Computed values

Task: estimate the EAM (force field) result for TiNi2Al [Fm-3m].
Answer: V/N 13.9 Å³ per atom